DFT results

With DFT (r2SCAN), we obtain for LaY4 (No. 87) a permittivity at 633 nm (ε1) of -5.4 and a permittivity at 633 nm (ε2) of 17.
Calculations on MnTiO4 (No. 14) with r²SCAN+U yield an electron mass (at 6° from the normal to the ab plane) of 1.5 m_e, an electron mass (along b) of 2.1 m_e and an electron mass (at 6° from a) of 3.7 m_e.
Calculations on Mg2Pd3Pt (No. 65) with DFT (r2SCAN) yield an absorption of a small sphere in water (400 to 700 nm) of 19 μm²/μm³ and an absorption of a small sphere in water (700 to 1350 nm) of 5.0 μm²/μm³.
Calculations on C9H4MnN2O4 (No. 14) with r²SCAN+rVV10 yield a mean electron effective mass of 9.80 m_e.
With DFT (r2SCAN), we obtain for AuCu3-type USn3 a plasma frequency of 5.54 eV, a rms Fermi velocity of 6.44 ×10⁵ m/s and a resistivity times mean free path of 11.4 ×10⁻¹⁶ Ω m².
Calculations on CaH2P4O12 (P21/c) with DFT (r2SCAN) yield a field gradient Vzz (Ca) of 2.32 ×10²¹ V/m², a field gradient's asymmetry (Ca) of 0.68, a quadrupole coupling size (Ca) of 2.29 MHz, a highest NQR line (Ca) of 0.467 MHz, a field gradient Vzz (H) of 2.39 ×10²¹ V/m² and a field gradient's asymmetry (H) of 0.06.
Calculations on NiGaTe2 (No. 122) with hybrid DFT (HSE06) yield a sizes of the largest moments within atomic spheres (Ni) of 0.91 μB.
With r²SCAN shifted to the HSE06 gap, we obtain for Na2Al2As3 (P21/c) a refractive index at 589 nm (nearly perpendicular to the ab plane) of 3.04, a refractive index at 589 nm (at 6° from a) of 3.19 and a refractive index at 589 nm (along b) of 3.32.
Calculations on YbAcON (No. 29) with DFT (r2SCAN) yield a field gradient Vzz (N) of -1.13 ×10²¹ V/m², a field gradient's asymmetry (N) of 0.14, a quadrupole coupling size (N) of 0.557 MHz and a highest NQR line (N) of 0.438 MHz.
Calculations on RbLi2Be2F7 (P21/c) with DFT (r2SCAN) yield a field gradient Vzz (Rb) of -2.79 ×10²¹ V/m², a field gradient's asymmetry (Rb) of 0.98, a quadrupole coupling size (Rb) of 9.02 MHz and a highest NQR line (Rb) of 5.18 MHz.
Calculations on Mg6Ag5Al (Immm) with DFT (r2SCAN) yield a nearest neighbours (Mg–Ag) of 2.83 Å and a nearest neighbours (Mg–Al) of 2.90 Å.
Calculations on C8H4N2 (P21/c) with r²SCAN+rVV10 yield an electron density of states mass of 3.1 m_e, an effective density of conduction states at 300 K of 1.4e+20 per cm³, a distance to the next conduction band of 0.01 eV, a hole mass of 2.3 m_e, a hole density of states mass of 2.3 m_e and an effective density of valence states at 300 K of 8.5e+19 per cm³.
Calculations on CsMnGaF6 (No. 74) with r²SCAN+U yield a formation energy of -3.04 eV/atom.
With r²SCAN+rVV10, we obtain for BaSrBi4 (Pm) a mean interband ε2 from 800 to 2500 nm of 22.
Calculations on skutterudite NdRu4Sb12 with DFT (r2SCAN) yield a field gradient's asymmetry (Sb) of 0.42, a quadrupole coupling size (Sb) of 251 MHz and a highest NQR line (Sb) of 72.8 MHz.
With r²SCAN+rVV10, we obtain for TlYCl6 (No. 148) a formation energy of -1.78 eV/atom.